Simulation summary

At the rev-vdW-DF2//r²SCAN+rVV10 level, the reaction AlMe3 → AlMe2* + Me* (dissociative adsorption) on uncovered Nb(110) surface (lateral cell area of 1.23 nm²) (remark: not checked against measurements) shows an energy of adsorption before reaction, with negative values for bound states of -1.91 eV and a reaction energy from separated reactants to product of -2.34 eV.
At the r²SCAN+rVV10//rev-vdW-DF2 level, Co(acac)3 adsorbed on Si-terminated CoSi2(111) precovered with 2.0 acac per nm² (1.49 nm² cell, acac: acetylacetonate) (remark: the same calculation in rev-vdW-DF2 missed its lab check on clean surfaces) shows an E_ads (negative if bound) of -1.00 eV.
At the DFT-HSE06 level, Pd on Ga's site in wurtzite GaN (space group P63mc) (charge -1, spin 1, about Cs symmetry, nucleus: Ga with 4 N at 1.95 to 1.96 Å, 5.13 Å from the atom with the most spin) shows a ⁶⁹Ga quadrupolar coupling constant C_Q of 0.48 MHz, a Voronoi spin population of the atom of 0.003 electrons, a net s-electron spin within the atom's projector augmented-wave sphere of 0.001 electrons and a site-projected net spin of p character (PAW sphere) of 0.002 electrons.
At the DFT-r2SCAN level, Be on Al's site next to a vacancy of N in wurtzite AlN (space group P63mc) (net spin 0 μB at charge 0 and 1 μB at charge -1) (remark: such values missed their lab check) shows an emission FWHM at 0 K for hole capture in charge state -1 of 0.54 eV.
At the DFT-r2SCAN level, Ru diffusion along the Σ3 (112)[1-10] symmetric tilt grain boundary in fcc Cu (remark: this method missed its lab check; may depend on the cell's width) shows a change in diffusion activation energy from bulk to boundary (direction of lowest activation energy) of -0.92 eV and an activation energy in the easiest direction minus the bulk value, plus the segregation energy of -1.00 eV.
According to DD-PBE0 on HSE06 geometries, Au on Si's site in 3C-SiC (space group F-43m) (3C polytype, charge +2, spin 1/2, about C3v symmetry, nucleus: C with 3 Si at 1.88 to 1.91 Å and 1 Au at 2.09 Å, 3.45 Å from the atom with the most spin, mean of 3 alike) has a ¹³C isotropic hyperfine parameter a_iso of 2.77 MHz, a ¹³C anisotropic hyperfine parameter b (A∥ = a + 2b) of 7.31 MHz and a Voronoi spin population of the atom of 0.062 electrons.
At the rev-vdW-DF2 level, the bond scission of adsorbed CC(O)CCHO that gives CC(O)CCO* and H* on iridium (100) shows a C-H bond length in the transition state (breaking bond) of 1.42 Å, a ν‡ (magnitude of the imaginary frequency, fixed slab) of 581 1/cm, a Q_ads^TS (Bader, net) of -0.89 e and a zero-point energy correction to the forward activation energy of -0.18 eV.
According to r²SCAN+rVV10, an individual Mn adatom at the Zn(0001) B-step with triangular microfacets (remark: this method missed its lab check on metal adatoms; probably depends on the cell's size; one such structure, met by chance) has a ΔE_ads relative to the free atom, after incorporation into or rearrangement of the surface of -2.811 eV.
According to DFT-HSE06, a Sr–Ge defect pair (Sr_Zr–Ge_Zr) in monoclinic zirconium oxide (space group P21/c) (charge -1, spin 1/2, about C1 symmetry, nucleus: O with 1 Ge at 1.85 Å, 1 O at 2.12 Å, 1 Zr at 2.17 Å and 1 Sr at 2.54 Å, 2.12 Å from the atom with the most spin) (remark: this charge is never the stable one) has an isotropic part of the ¹⁷O hyperfine tensor of -66.5 MHz, an electron–nuclear dipolar coupling constant T for ¹⁷O (A∥ = A_iso + 2T) of -77.8 MHz, a ¹⁷O nuclear quadrupole coupling e²Qq/h of 7.95 MHz, an EFG asymmetry (V_xx − V_yy)/V_zz of 0.49, a Voronoi spin population of the atom of 0.479 electrons and a net s-electron spin within the atom's projector augmented-wave sphere of 0.011 electrons.
At the DFT-PBEsol level, wz-AlN containing Mg and Zr at overall cation-site fractions of 25% and 25%, with the dopants filling consecutive (0001) cation layers in turn (free of stress, Al24Mg12Zr12N48 per cell, coherent 180° polarization switching through the hexagonal layered form) (remark: the same calculation in r2SCAN+rVV10 missed its lab check; real films switch at far lower fields) shows an ideal coercive field from the steepest point of the switching energy profile, forward of 8.8 MV/cm and an E_c (intrinsic, max. path slope, backward) of 8.8 MV/cm.
At the RPBE ΔSCF on r²SCAN+rVV10 geometries level, a Si atom (in SiH3; bonded to 3 H, and to N of the surface) of reacted SiH3Cl (split into SiH3 (on N and Ti) and Cl (on Ti)) on bare TiN(100) surface (surface coverage 0.86 nm⁻²) (remark: its lab check passed, but had no case like this; other products may be lower) shows a Si 2p3/2 core-level binding energy (CLBE, Fermi-level reference, aligned to one measured peak) of 101.58 eV.
According to HSE06 on r²SCAN geometries, an O atom (bonded to 3 In; 2.51 Å from the defect) at an O vacancy (charge +2; the missing O was bonded to 4 In and 1 Zn; nearest metals In at 2.3 Å, In at 2.3 Å, Zn at 2.4 Å, In at 2.4 Å and In at 2.5 Å) in amorphous In-Zn mixed oxide with a molar In-to-Zn ratio of 2:1 (remark: such values missed their lab check; a learned potential made the glass) has a C_Q (e²qQ/h) of ¹⁷O of 5.41 MHz.
At the RPBE//rev-vdW-DF2 level, the dissociation of adsorbed HI into adsorbed H and I on Rh(111) with 3.0 preadsorbed PF3 per nm² (lateral cell area: 1.01 nm²) (remark: any barrier to entering the layer is left out; the saddle is mainly another motion than the bond's breaking; the top lies below the separated reactants or products) shows an energy of the activated complex relative to the reactant in the gas phase of -0.09 eV.
At the r²SCAN-D4/SMD//B3LYP-D4 level, the aqueous cleavage of the Sn-O bond of Sn(OH)F2-OSn(OH)3 (a cluster model of SnO2) by F⁻ (3 further explicit waters, etchant at 1 mol/L, a path on which the metal first binds the new group) (remark: this method missed its lab check; includes the metal's uptake of water; the metal may hold too few waters; forms with a further bridge, which can be much lower, were left out) shows a Gibbs free energy of the reactant complex relative to the separated reactants at 25 °C of -142.9 kJ/mol, a ΔG(INT) relative to isolated reactants (bond unbroken, new metal-bound group other than H₂O, T = 25 °C) of -188.7 kJ/mol, a Gibbs energy of the Sn–O cleavage transition state (TS2) at 25 °C measured from the reactants at infinite separation of -117.6 kJ/mol and a ΔG_PC relative to isolated reactants (T = 25 °C) of -146.2 kJ/mol.
According to r²SCAN+rVV10, the band of the antisymmetric C-H stretch of CH3 bonded to C (4 modes per cell) at the reacting site after the step O-H* + Ru(EtCp)(dmpd) → O-Ru(dmpd)* + EtCpH (dmpd = 2,4-dimethylpentadienyl) on α-cristobalite SiO2(101) with 4.9 single silanols per nm² (1.6 nm² cell) (remark: such values missed their lab check in r2SCAN+rVV10; the product may have lower forms) has a ν̃_harm of the band's lowest-wavenumber component of 3078 1/cm and a harmonic vibrational frequency of the band's highest mode of 3110 1/cm.
At the r²SCAN ΔSCF on r²SCAN+rVV10 geometries level, a C atom (bonded to 3 H and Si; one of 5 alike) of intact adsorbed SiMe3(NHSiMe3) on bare monoclinic HfO2(001) (coverage 0.95 per nm²) (remark: not checked against measurements; the surface is metastable, as it has a lower form; at best metastable, as a reacted form is lower; a bond of the surface opens) shows a core-level C 1s binding-energy shift (relative to C bonded to 3 H and Si in gaseous SiMe3(NHSiMe3)) of 0.01 eV, an initial-state part of the C 1s shift (relative to C bonded to 3 H and Si in gaseous SiMe3(NHSiMe3)) of 0.78 eV and a final-state (screening) part of the C 1s shift (relative to C bonded to 3 H and Si in gaseous SiMe3(NHSiMe3)) of -0.77 eV.